r2SCAN+U shifted to the HSE06 gap gives monoclinic BaFeP2O7 (space group P2_1/c) an onset of direct absorption at 1 per μm of 4.73 eV, a computed onset above band gap of 0.50 eV, an onset of direct absorption at 10 per μm of 6.91 eV, a direct absorption at 589 nm of 0.00 per μm and an efficiency of an ideal solar cell 0.5 μm thick by direct absorption of 0.0 %.